Task: estimate the r²SCAN result for tetragonal (P42/nmc) Hf0.5Zr0.5O2 with Y on 3.12% of the cation sites and H on 1.56% of the anion sites (stress-free, one quasi-random Zr16Hf15YO63H cell) (remark: the same calculation in r2SCAN+rVV10 missed its lab check; functionals disagree widely).
Answer: tr(ε^S)/3 (static, relative) 81.4, smallest eigenvalue of the static εr tensor at zero strain change 18.0, intermediate principal value of the clamped static dielectric tensor 108.8 and highest principal static relative permittivity at constant strain 117.3

Task: estimate the HSE result for a Si dangling-bond center (•Si≡N3) with its Si replaced by P near the interface between SiO2 and the underlying Si3N4 (within non-crystalline Si3N4, 6.8 Å from interface no. 1) (remark: one site in one model; shallow levels aren't counted).
Answer: energetically favored charge state with the Fermi level at the top of the valence band of amorphous Si3N4 2 e and q at EF = E_CBM of amorphous Si3N4 -2 e

Q: What does a collision-limit estimate on ωB97M-V//PBE0-D3(BJ) give for the gas-phase reaction InCp → In + Cp (remark: not checked against measurements; spin-orbit coupling is treated only roughly)?
A: The log10(k∞,max/s⁻¹) at 200 °C is -16.6, the log10(k∞,max/s⁻¹) at 300 °C is -10.7 and the log10(k∞,max/s⁻¹) at 400 °C is -6.6.

Q: What does LC-ωPBE-D3(BJ)/SMD//B3LYP-D4 with no outer waters and a literature proton hydration energy give for the aqueous ligand substitution [WO2Cl(OH)(H2O)2] + H⁺ + Cl⁻ → [WO2Cl2(H2O)2] + H2O (remark: not checked against measurements, and ωB97M-V/SMD's mean absolute error on binding constants is 8.1 log units)?
A: The log10(Keq) at T = 25 °C is 3.9.

Q: What does PBEsol + non-self-consistent spin-orbit coupling on rescaled r2SCAN geometries give for a free-standing 0.94 nm diameter [111] nanowire of Mo (Im-3m) (12 atoms per repeat) (remark: functionals differ widely on its moments)?
A: The Fermi-level DOS per atom is 1.25 states/(eV atom).

Task: estimate the HSE result for a substitutional vanadium impurity in diamond cubic silicon (Fd-3m) (charge 0, spin 1/2, about D2d symmetry, nucleus: Si with 4 Si at 2.36 Å, 5.94 Å from the atom with the most spin, mean of 4 alike) (remark: the ground state is unsure; sensitive to the k-mesh; the isotropic part lacks core polarization).
Answer: ²⁹Si principal hyperfine coupling constant (smallest in magnitude) 3.33 MHz, intermediate-magnitude principal value of the ²⁹Si hyperfine tensor 3.54 MHz and ²⁹Si principal hyperfine coupling constant of largest magnitude 7.31 MHz

Task: estimate the RPBE//r2SCAN+rVV10 result for the etch step (*Ge)2GeBr2 → the surface without it + GeBr2(g) (GeBr2 leaving; once the site has reacted with 1 Br2) on bromine-passivated Ge(100)-2×1 surface with one bromine atom on each dimer atom (supercell cross-section 1.28 nm²) (remark: r2SCAN+rVV10 missed its lab check on desorption; includes the strain of a crowded layer).
Answer: reaction energy E_rxn with the separated products as the final state -1.83 eV

Q: What does ωB97M-V//ωB97X-D3(BJ) give for the unimolecular decomposition of TaF5(NH3)(g) to TaF4(NH3)(g) and F(g) (remark: not checked against measurements)?
A: The bond strength (BDE, 0 K) is 6.29 eV.

Q: What does rev-vdW-DF2 give for TiN(111) with a full layer of O in place of the next N layer, with adsorbed MoCl5 (adsorbed as the whole molecule, 1.08 per square nanometre) (remark: not checked against measurements; an idealized termination; a bond of the surface opens)?
A: The adsorption energy (negative if bound) is -1.29 eV.

Task: estimate the HSE06 on r2SCAN geometries result for an O atom (bonded to 2 In and 1 Ga; 3.01 Å from the defect) at an O vacancy holding one H (charge +1; as H on metal; the missing O was bonded to 1 In and 2 Ga; nearest metals Zn at 2.0 Å, In at 2.3 Å, Ga at 2.7 Å, Ga at 3.1 Å and Ga at 3.4 Å) in amorphous indium gallium zinc oxide with an atomic ratio of In:Ga:Zn = 1:4:1 (remark: such values missed their lab check; a learned potential made the glass; includes a lasting rearrangement of the glass).
Answer: ¹⁷O quadrupolar coupling constant C_Q 5.58 MHz

Q: What does PBEsol at r2SCAN's lattice give for a F–N defect pair (FO–NO) in c-indium sesquioxide (defect charge 0, C1 point symmetry)?
A: The average distance between the defect N atom and 4 neighboring In atoms is 2.136 angstrom and the average distance between the defect F atom and 3 neighboring In atoms is 2.267 angstrom.

Q: What does CCSD(T)//ωB97X-D3(BJ) give for gaseous Zr(SH) (name: (sulfanyl)zirconium) (remark: not checked against measurements; a ground state's spin is unsure; the neutral has a lower form)?
A: The ionization energy without geometry relaxation is 6.41 eV, the adiabatic ionization energy is 6.31 eV, the vertical EA is 1.22 eV and the AEA with rearrangement upon electron attachment is 3.01 eV.

Task: estimate the rev-vdW-DF2//r2SCAN+rVV10 result for Sn(NMe2)4 adsorbed on AlN(0001), with NH2 on three in four of the top Al atoms and NH3 on the rest (adsorbed as the whole molecule, 1.00 per square nanometre) (remark: not checked against measurements; the slab has an unscreened polarization field).
Answer: adsorption energy (negative if bound) -0.63 eV

Task: estimate the r2SCAN + T-matrix and Boltzmann transport result for a Ta-for-Zn substitution (TaZn) in indium gallium zinc oxide (R3m) (orientationally averaged, ordered configuration, 1×10²⁰ cm⁻³ defects in the +3 charge state, without scattering by free carriers) (remark: this method missed its lab check on dopants that give free carriers; the defect's scattering is probably a little low; the real, disordered material conducts heat much less well).
Answer: κ_lat at 300 K with boundary scattering (L = 20 nm) 4.45 W/(m·K), κ_lat at 300 K with boundary scattering (L = 100 nm) 6.84 W/(m·K) and κ_lat at 300 K with boundary scattering (L = 1000 nm) 10.9 W/(m·K)

Task: estimate the ωB97M-V//r2SCAN+rVV10 result for the reaction C2H3O2* + H2 → AcOH + H* at a full inhibitor layer of acetic acid (bound by AcOH + OH* → C2H3O2* + H2O; 6.7 per nm²) on amorphous HfO2 surface bearing 6.7 OH groups per nm² (simulation cell cross-section 1.19 nm²) (remark: r2SCAN+rVV10 missed its lab check on layers' densities and losses; an approximate top, which may be no true saddle; an unconfirmed saddle; one patch of a glass that a learned potential made).
Answer: energy barrier with respect to the adsorbed state 2.21 eV and transition-state level, with the zero of energy at the separated reactants 2.10 eV

Task: estimate the PBE0-D3(BJ)//ωB97X-D3(BJ) result for the electron-attachment-induced cleavage of vapor-phase InH2Cl into neutral InH2 and the atomic chlorine anion (remark: not checked against measurements).
Answer: minimum energy thermochemically required for the reaction at 0 K 0.63 eV